DFT results

compound & case & functional & remark & result \\
\hline
C-on-Ga substitution close to the Al$_{2}$O$_{3}$/GaN(0001) heterointerface & 5.9 Å deep in GaN, interface 1, Ga-face (0001) GaN/Al$_{2}$O$_{3}$ & HISS & one site in one model; one charge is only metastable; the same calculation in HSE06 missed its lab check & E$_{t}$ − E$_{v}$ (0/-1), GaN 4.16 eV \\
gallium vacancy near the interface of SiO$_{2}$ with the (1$\bar{1}$00) surface of GaN & 0.6 Å from interface 2 on the GaN side, at a site with 3 N and 1 O nearest neighbours & HISS & one site in one model; a metastable level in HSE06; a nearby site is lower; a lower state of another sort isn't counted; not converged with the cell's size; the same calculation in HSE06 missed its lab check & E$_{t}$ − E$_{v}$ (-2/-3), GaN 3.22 eV \\